First-principles data

compound, symmetry, case, functional, remark, result, expt.
NaCl-type sodium bromide, -, "biaxial ε_∥ = +2.4%, (001) plane", PBE, -, lowest zone-center optical phonon frequency (negative if imaginary) 100.6 cm^-1; ε_∞ (isotropic average) 2.794; static refractive index n(0) averaged over directions 1.671; birefringence (n_e − n_o) -0.003, "unstrained NaBr (B1, Fm-3m): refractive index = 1.6412 (at 589 nm); unstrained NaBr (NaCl structure, Fm-3m): electronic permittivity = 2.62 (square of refractive index)"
Sn3S2Se4, "C2/m, no. 12", "C2/m configuration, 56% heteroatomic pairs", LDA, doubtful: it includes the strain energy of another functional's geometry, ΔH_f -0.4 eV atom⁻¹, -
TiNb5N6, "P-6m2, no. 187", -, r²SCAN, -, computed bandgap energy 0.0 eV, -
CrB-type yttrium monosilicide, -, -, PBEsol, -, computed bandgap energy 0.0 eV, "band gap = 0 eV (metallic, no gap)"